## Co in Fm-3m, substitutional-interstitial Cu-O pair (Cu on the Co site), supercell size: 108 sites
PBEsol on rescaled r2SCAN geometries results
remark: not checked against measurements; only an order of magnitude, with no vibrational entropy
log10 of the equilibrium pairing constant (the pairs' concentration over the product of the lone atoms', all per host atom, in dilute solution at 100 °C): 1.8
log10 of the equilibrium pairing constant (the pairs' concentration over the product of the lone atoms', all per host atom, in dilute solution at 400 °C): 1.4

## Mo in Im-3m, substitutional-interstitial Cl-N pair (Cl on the Mo site), supercell size: 108 sites
RPBE on rescaled r2SCAN geometries results
remark: not checked against measurements; the interaction reaches far, so further shells and periodic images may matter; only an order of magnitude, with no vibrational entropy
log10 of the equilibrium pairing constant (the pairs' concentration over the product of the lone atoms', all per host atom, in dilute solution at 100 °C): 14.4
log10 of the equilibrium pairing constant (the pairs' concentration over the product of the lone atoms', all per host atom, in dilute solution at 400 °C): 7.8